According to r²SCAN with semicore states, an O atom (bonded to 3 In and 1 Zn at 2.05 to 2.29 Å) in amorphous In-Zn-O with In:Zn = 1:5 (quenched structure 5, no defects) (remark: such values missed their lab check; a learned potential made the glass) has a quadrupole coupling C_Q of ¹⁷O of 2.28 MHz.
At the PBEsol on HSE06 geometries level, Zn on B's site in BN in F-43m (charge 0, spin 1/2, about C3v symmetry, nucleus: B with 4 N at 1.56 to 1.57 Å, 2.78 Å from the atom with the most spin, mean of 3 alike) shows an isotropic ¹¹B hyperfine coupling a of -2.43 MHz, an axial ¹¹B hyperfine coupling b (A∥ = a + 2b) of 0.38 MHz, a quadrupole coupling eQVzz/h of ¹¹B of -0.08 MHz and a net spin on the atom (in its Voronoi cell) of -0.001 electrons.
At the PBE0-D3(BJ)//ωB97X-D3(BJ) level, the product complex of the gas-phase ligand exchange Ni(CH2CHCH2)2 + GeH4 → NiH(CH2CHCH2) + GeH3CH2CHCH2 (singlet) (remark: not checked against measurements) shows an enthalpy at 298 K relative to the separated reactants of 1.2 kJ/mol.
According to RPBE//rev-vdW-DF2, the reaction Co(acac)3* → Co(CH3C(O)CHC(CH2)O)(acac)2* + H* on Si-terminated CoSi2(111) precovered with 16.1 Si per nm² (1.49 nm² cell, acac: acetylacetonate) has an energy of the transition state relative to the gas-phase reactant of 3.36 eV.
According to r2SCAN, the V_B–C complex in B2Zr in P6/mmm (C coordination: 3 B, vacancy E_f included, C ref.: CH4 with H2 evolved, B ref.: pure element) (remark: not checked against measurements) has a solution energy (without zero-point energy) of 3.14 eV and a solution energy (with zero-point energy) of 2.57 eV.
At the HISS level, a Na-for-In substitution (Na_In) in zinc-blende InP in F-43m (net magnetization 0 μB (q = 0), 1 μB (q = -1)) (remark: the spin is unsure; one vibration describes it poorly; such barriers missed their lab check, and real ones can be far lower) shows a classical capture barrier from the configuration-coordinate curves (electron capture at charge 0) of 0.21 eV.
According to r²SCAN+rVV10, the etch step (*Ge)(*Si)(*SiI)GeI → (*Ge)(*Si)GeI2 + *Si (I moving from its neighbour; once the site has reacted with 1 I2) on adsorbate-free Si0.5Ge0.5(100)-p(2×2) (buckled dimers) (periodic slab with a lateral area of 1.22 nm²) (remark: one random arrangement of the alloy; other bonds change too; the saddle covers only a later part of the step) has a Ge-I distance at the transition state (a bond that the reaction forms) of 2.62 Å and a Si-I distance at the transition state (a bond that the reaction breaks) of 3.23 Å.
At the G0W0@ωB97X-D3(BJ)//ωB97X-D3(BJ) level, gaseous InMe (name: methylindium) shows a binding energy of occupied level 1 (counted from the highest, with levels of like energy grouped) of 7.5 eV.
At the r²SCAN+rVV10 level, a ferroelectric Pca2_1 ZrO2(001) film sandwiched between W(110) electrodes under short-circuit conditions (8 cation planes thick, bcc W strained to fit the film, abrupt single-domain model, polarization counted from cubic fluorite, with 1 O added for each outermost cation at its top interface, polarized toward the top interface, planes counted from the interface that the polarization points away from) (remark: not checked against measurements) shows a density of states at the Fermi level in cation plane 7 of 0.0027 per eV per cation and a density of states at the Fermi level in cation plane 8 of 0.052 per eV per cation.
At the HSE06 level, O-deficient site (V_O) with added Cl close to the a-HfO2/a-SiO2 interface (5.5 angstroms inside the HfO2 (amorphous) from interface 1) (remark: one site in one model; the glass itself may hold the carrier; includes a wider rearrangement of the stack; its depth differs with its charge; this method missed its lab check) shows a transition level above valence band of amorphous HfO2 (0/-1) of 5.08 eV.
At the HSE06 level, a Ge vacancy near the interface of SiO2 on Si0.75Ge0.25(110) strained to Si (6.8 Å into the Si0.75Ge0.25 from interface 1, at a site bonded to 1 Ge + 3 Si) (remark: one site in one model; one charge is only metastable; the defect moves or rebonds away from this site; this method missed its lab check) shows a transition level above valence band of Si0.75Ge0.25 (-2/-3) of 1.29 eV, a transition level below conduction band of Si0.75Ge0.25 (-2/-3) of -0.39 eV, a transition level above valence band of amorphous SiO2 (-2/-3) of 5.11 eV and a transition level below conduction band of amorphous SiO2 (-2/-3) of 2.36 eV.
According to rev-vdW-DF2, an ordered monolayer of the thiol C11H24OS (R-SH → RS* + ½ H2, R = 11-hydroxyundecyl) on Au(111) (clean surface) (molecules packed at 5.49 per nm², 2 to a cell) (remark: not checked against measurements; without the metal adatoms that real thiolates bind; without the herringbone reconstruction) has a reaction energy per molecule (from the uncoated surface and the gas, negative if favourable) of -1.42 eV and a reaction energy per area (from the uncoated surface and the gas, negative if favourable) of -7.8 eV/nm².